DFT results

r2SCAN on HSE06 geometries run on InGaZnO4 (indium gallium zinc oxide) in P2/m, monoclinic, vacancy–magnesium complex (V_Zn–Mg_Zn), Ga and Zn ordered in rows, charge -1, spin 1/2, about C1 symmetry, nucleus: Ga with 4 O at 1.82 to 1.89 Å, 2.39 Å from the atom with the most spin (remark: this charge is never the stable one) finished: ⁶⁹Ga nuclear quadrupole coupling eQV_zz/h = -18.9 MHz, Voronoi spin population of the atom = -0.005 electrons
PBEsol + SOC + Landauer transport run on rocksalt-TaC(001)/fcc-Rh(111) interface, stacking from bottom to top, 3:5 coincidence cell, strain ≤ 2.2%, close-packed rows rotated by 14° from one crystal to the next (remark: the same calculation in r2SCAN missed its lab check on sharp joins of pure metals; an idealized interface) finished: area-specific resistance = 1.31 fΩ m², avg. electron reflectance as seen from the bottom TaC side = 48.4 %, average reflection probability R for electrons incident from the upper Rh side = 78.0 %, Landauer conductance divided by cross-sectional area = 0.4805 ×10¹⁵ S/m²
DFT-r2SCAN run on polar orthorhombic (Pca21) ZrO2 with Ga on 12.5% of the cation sites and compensating vacancies on 3.12% of the O sites, stress-free, one quasi-random Zr28Ga4O62 cell (remark: not checked against measurements; the polar phase is strongly distorted) finished: a-axis lattice constant = 5.283 Å, b-axis lattice constant = 5.054 Å, unit-cell edge c = 5.090 Å
DFT-r2SCAN run on amorphous mixed oxide of indium, gallium and zinc in the atomic proportions 2:2:1, Ga atom (bonded to 5 O at 1.90 to 2.06 Å), melt-quench model no. 3, without defects (remark: such values missed their lab check; a learned potential made the glass) finished: ⁷¹Ga quadrupolar coupling constant C_Q = -9.8 MHz, asymmetry parameter of the nuclear quadrupole interaction = 0.42
LAK on r2SCAN geometries run on amorphous mixed oxide of indium, gallium and zinc in the atomic proportions 3:1:1, In atom (bonded to 6 O; to 5 O without the defect; 3.04 Å from the defect) at interstitial H (charge -1; as H on metal; nearest metals In at 1.8 Å, Ga at 1.9 Å, In at 2.8 Å, In at 3.0 Å and In at 3.2 Å) (remark: such values missed their lab check, which had only other elements; a learned potential made the glass; usually not the lowest form at this charge) finished: indium-115 quadrupolar coupling C_Q = 218 MHz
r2SCAN ΔSCF on r2SCAN+rVV10 geometries run on gaseous trimethylaluminium dimer (Al2Me6), C atom (bonded to 3 H and 2 Al; one of 2 alike), isolated-molecule calculation (remark: its lab check passed, but lacked some of these elements) finished: C 1s binding energy (referenced to the vacuum level, calibrated to one measured line) = 290.19 eV, C 1s BE shift from C with 4 bonded H neighbors in CH4 vapor = -0.65 eV, C 1s initial-state shift vs. C bound to 4 H in CH4(g) = 0.56 eV, final-state contribution to the C 1s core-level shift relative to C bonded to 4 H in gas-phase CH4 = -1.21 eV
ωB97M-V/SMD//B3LYP-D4 run on the first transition state in the aqueous cleavage of the Si-O bond of SiF3-OAs(OH)2 (a cluster model of arsenic-doped oxide) by water (helped by H3PO4), 3 further explicit waters, etchant at 1 mol/L, associative path; at this point: Si-O forms finished: Si-O WBO (bond to leaving group) = 0.79, q_IAO(central Si) = 2.05 e, IAO-derived partial atomic charge on the O being displaced = -0.96 e, Si-O Wiberg bond order (forming bond) = 0.21
RPBE//rev-vdW-DF2 run on SiClOC(CH3)(CHC(CH3)(O)) adsorbed on Co/Si-terminated CoSi2(110) (remark: the same calculation in rev-vdW-DF2 missed its lab check) finished: formation energy with respect to gaseous CH4, H2O, SiH4, HCl and H2 = 4.86 eV
r2SCAN+rVV10 run on wurtzite AlN with Yb on 25% of the cation sites, stress-free, one quasi-random Al36Yb12N48 cell finished: mean net Bader charge of Al = 2.49 e, mean net Bader charge of Yb = 1.91 e, mean net Bader charge of N = -2.35 e
DFT-r2SCAN run on interstitial C at the asymmetric 64° grain boundary (8 -9 1 12)/(3 2 -5 -18) in hcp Ru, site ranked 89 of 106 from the most stable by a learned potential, 0.8 solute atoms per nm² finished: shortest C-Ru contact = 1.84 Å, net Bader charge of the C solute atom = -0.68 e, Voronoi polyhedron volume of the C impurity = 9.7 Å^3
DFT-r2SCAN run on interstitial Mo in amorphous TaN, inserted into the largest voids, then relaxed, average over sites (remark: a learned potential made the glass) finished: Bader charge of Mo at its equilibrium site = 0.60 e, atomic volume of Mo at its relaxed site from Bader analysis = 15.0 Å^3, Mo magmom, relaxed site = 0.0 μ_B, d_NN of Mo at its relaxed site = 2.05 Å
RPBE on rescaled r2SCAN geometries run on NiSi2 (nickel disilicide) in Fm-3m, cubic, free-standing 1.24 nm thick (111) film, 12 atomic layers thick, terminated on each side by Si 0.78 Å above the next Ni plane before relaxation, ordered top-side H adsorption at 8×10¹⁴ atoms/cm², [1-21] transport at 300 K (remark: not checked against measurements) finished: ballistic conductance per unit width at E − E_F = -0.2 eV = 8.23 G₀/nm, ballistic conductance per unit width at E − E_F = -0.1 eV = 7.83 G₀/nm, ballistic conductance per unit width at E − E_F = +0.1 eV = 8.67 G₀/nm, ballistic conductance per unit width at E − E_F = +0.2 eV = 8.96 G₀/nm